Calculated properties

According to HSE06 ΔSCF on r²SCAN+rVV10 geometries, a surface Hf atom (bonded to 3 O and 3 F, and to Cl of the adsorbate; 2.7 Å below the adsorbate-free surface's top heavy atom) beside intact adsorbed AlCl3 on amorphous HfO2 surface with F at an areal density of 6.7 atoms/nm² (0.84 nm⁻² coverage) (remark: its lab check passed, but had no case like this; one small patch, and a learned potential made the glass; the surface is metastable, as it has a lower form; its calibration, in a metal, may not carry over; less sure for a transition metal in a compound) has a Hf 4f7/2 BE (vs. E_vac of the adsorbate-free surface, one-point calibration to experiment) of 22.71 eV.